Simulation summary

We ran r²SCAN on HSE06 geometries on a niobium–silicon defect pair (Nb$_{\mathrm{Hf}}$–Si$_{\mathrm{Hf}}$) in monoclinic hafnium(IV) oxide [P2$_1$/c] (charge -1, spin 1, about C1 symmetry, nucleus: O with 3 Hf at 2.11 to 2.24 Å and 1 Nb at 2.22 Å, 2.22 Å from the atom with the most spin) (remark: in a test radical the isotropic part was over 25% off the all-electron value) and found that its a$_{iso}$(¹⁷O) is -2.60 MHz and its uniaxial hyperfine constant b of the oxygen-17 nucleus (A∥ = a + 2b) is 1.64 MHz.
When a carbon–iron defect pair (C$_{\mathrm{O}}$–Fe$_{\mathrm{Ga}}$) in monoclinic gallium sesquioxide (charge +3, spin 2, on the Ga site with 6 O at a mean 2.00 Å and the O site with 3 Ga at a mean 1.87 Å, about Cs symmetry, nucleus: O with 3 Ga at 1.87 to 2.09 Å and 1 Fe at 2.15 Å, 2.15 Å from the atom with the most spin) is calculated with HSE06, the a$_{iso}$(¹⁷O) is -11.2 MHz, the uniaxial hyperfine constant b of the oxygen-17 nucleus (A∥ = a + 2b) is -2.70 MHz, the quadrupolar coupling constant χ of oxygen-17 is 3.39 MHz, the η$_Q$ is 0.64, the Voronoi spin population of the atom is 0.058 electrons and the l = 0 projected spin population in the atom's PAW sphere is 0.005 electrons.
We ran r²SCAN on HSE06 geometries on a zirconium–copper defect pair (Zr$_{\mathrm{Si}}$–Cu$_{\mathrm{i}}$) in low quartz (silicon(IV) oxide) (charge +2, spin 1/2, about C1 symmetry, nucleus: O with 2 Si at 1.64 to 1.66 Å and 1 Cu at 2.28 Å, 2.28 Å from the atom with the most spin) (remark: in a test radical the isotropic part was over 25% off the all-electron value) and found that its a$_{iso}$(¹⁷O) is -18.3 MHz and its uniaxial hyperfine constant b of the oxygen-17 nucleus (A∥ = a + 2b) is -6.55 MHz.
We ran PBEsol on HSE06 geometries on a fluorine–fluorine defect pair (F$_{\mathrm{O}}$–F$_{\mathrm{i}}$) in monoclinic zirconium(IV) oxide (charge +1, spin 1/2, on the O site with 3 Zr at a mean 2.09 Å, about C1 symmetry, nucleus: O with 3 Zr at 2.06 to 2.16 Å, 2.45 Å from the atom with the most spin) and found that its a$_{iso}$(¹⁷O) is -16.1 MHz, its uniaxial hyperfine constant b of the oxygen-17 nucleus (A∥ = a + 2b) is -23.5 MHz, its quadrupolar coupling constant χ of oxygen-17 is -2.11 MHz and its Voronoi spin population of the atom is 0.150 electrons.